At the HSE06 hybrid DFT level, Au4Cu2Li3 in No. 12 shows an average volume per atom of 15.0 A^3/atom.
At the r2SCAN meta-GGA level, CuPtSn6 in No. 148 shows an average volume per atom of 24.0 A^3/atom.
At the GGA-PBEsol level, ScGe3 in P63/mmc shows an average volume per atom of 17.9 A^3/atom.
At the r2SCAN meta-GGA level, ZrTaW in Imma shows an average volume per atom of 19.3 A^3/atom.
According to GGA-PBEsol, Ni2RuSi2 in No. 139 has an average volume per atom of 12.1 A^3/atom.
According to GGA-PBEsol, BaGeNa2SSe3 in No. 1 (remark: doubtful: it relaxed to a cell whose proportions differ from the given one's by over 8%) has an average volume per atom of 25.8 A^3/atom.
At the r2SCAN meta-GGA level, Ag2BiGaS4 in I-42m shows an average volume per atom of 24.6 A^3/atom.
At the N12 level, BaCu2S4Ti in No. 23 shows an average volume per atom of 22.3 A^3/atom.